Calculated properties

Crystal  Symmetry  Functional  Maximum long-time d-shell magnetic moment in the paramagnetic phase [μ_B]  Largest equal-time local magnetic moment of any d shell [μ_B]  Quasiparticle mass renormalisation
IrCo₂Pt  P4/nmm, No. 129  PBEsol+DMFT  0.682  1.613  1.802